r2SCAN meta-GGA predicts that a (101) slab of silver mercury indium sulfide (AgHg₂InS₄) (No. 121) has a specific surface energy of 0.3 J/m2.
r2SCAN meta-GGA predicts that lithium europium yttrium sulfide (LiEu₂YS₄) (No. 62) has a formation enthalpy of -2.3 eV atom⁻¹.
r2SCAN meta-GGA predicts that Hf2In2N (R-3m) has a calculated density of 10.64 g cm⁻³, an energy above the convex hull of competing phases of 39 meV per atom, a cohesive energy (E_coh) of 5.36 eV atom⁻¹ and a density of states at the Fermi energy of 0.41 per eV per atom.
r2SCAN meta-GGA predicts that Ge₂O₃Rb₂ (No. 199) has an elastic shear modulus of 19 GPa and a Young's modulus of 48 GPa.
r2SCAN meta-GGA predicts that titanium germanide (Ti₅Ge₄) (No. 193) has a formation enthalpy of -0.7 eV atom⁻¹.
r²SCAN+rVV10 predicts that zinc gallium tin arsenide (ZnGa₂SnAs₄) (No. 82) has a calculated density of 5.46 g cm⁻³, an energy above the convex hull of competing phases of 3 meV per atom and a cohesive energy (E_coh) of 3.27 eV atom⁻¹.
r2SCAN meta-GGA gives hafnium gallium germanide (Hf₉GaGe₄) (No. 140) an elastic shear modulus of 88 GPa and a Young's modulus of 218 GPa.
r2SCAN meta-GGA gives MnAl2Ge (P4/nmm) a bulk modulus of 75 GPa.
HSE06 hybrid DFT predicts that GdGe₁₅ITe₃₁ (No. 1) has a theoretical band gap of 0.9 eV.
r²SCAN+rVV10 predicts that manganese tin oxide (MnSn₃O₈) (No. 13) has a net spin moment of 0.0 μB per atom.
DFT-LDA predicts that the (0001) surface of Au5Bi2Sb4 (P-3m1) has a work function Φ of 4.2 eV.
PBEsol, harmonic predicts that L12 FePd3 (Pm-3m) has a softest optical mode frequency at q = 0 in GGA-PBEsol (negative if unstable) of 137 cm-1, a highest Γ-point phonon frequency without LO-TO splitting (PBEsol) of 226 cm-1, a lowest phonon frequency at cell-doubling q-points (PBEsol, negative if imaginary) of 48 cm-1, a PBEsol frequency of the most unstable phonon mode (negative, or 0 if no mode is unstable) of 0 cm-1, a highest phonon frequency calculated with PBEsol of 264 cm-1 and an average phonon wavenumber in GGA-PBEsol of 155 cm-1.
r2SCAN meta-GGA gives ZnSc5Nb6O24 (P1) a formation enthalpy of -3.1 eV atom⁻¹.
r2SCAN meta-GGA gives a (001) slab of scandium bismuth oxide (Sc₉Bi₅O₅) (No. 85) a r²SCAN adsorption energy E_ads of molecularly adsorbed H₂ of -0.16 eV.
r2SCAN meta-GGA gives BaBiO3 (P-1) a mean specific surface energy of the Wulff polyhedron of 0.53 J/m2, a fraction of the Wulff shape covered by the predominant {hkl} family of 24 %, a flatness of the equilibrium crystal shape of 1.19, an elongation ratio of the Wulff shape of 1.09 and a formation energy E_f of 5 nm NPs of -1.869 eV atom⁻¹.
r²SCAN+rVV10 predicts that a (111) slab of intermetallic NiAuAl (No. 129) (spin-unpolarized) has a work function Φ of 4.8 eV.
DFT (PBEsol) predicts that hafnium aluminum germanide (HfAl₂Ge) (No. 139) has a formation enthalpy of -0.4 eV atom⁻¹.
r2SCAN meta-GGA gives barium yttrium germanide (BaYGe) (No. 62) an elastic shear modulus of 21 GPa and a Young's modulus of 53 GPa.
r²SCAN+rVV10, against HSE06's band edges gives B at the Si position in F₂SSi (No. 38) a dopant acceptor level above the VBM of 2.80 eV and a depth ΔE of the deepest defect level from the closer of Ec and Ev of 2.52 eV.
r²SCAN+U gives a neutral missing Ni atom in nickel manganese oxide (NiMnO₂) (No. 166) a change in net spin moment caused by a single vacancy of 0.00 Bohr magnetons.
r2SCAN meta-GGA gives zircon-type O₄SiZr a calculated density of 4.63 g cm⁻³, an energy above the convex hull of competing phases of -40 meV per atom and a cohesive energy (E_coh) of 7.04 eV atom⁻¹. Measurements on it find a density of 4.6 g/cm³ (zircon, natural zircon sand grains).
r2SCAN meta-GGA predicts that AlSi10C12P (P3) has an elastic shear modulus of 196 GPa and a Young's modulus of 455 GPa.
r2SCAN meta-GGA predicts that a neutral missing Ca atom in strontium calcium silicide (Sr₄CaSi₃) (No. 140) (in the calcium-rich limit) has an energy of formation of 1.8 eV.
r²SCAN+U predicts that yttrium manganese oxide (YMnO₃) (No. 185) has an elastic shear modulus of 77 GPa and a Young's modulus of 200 GPa.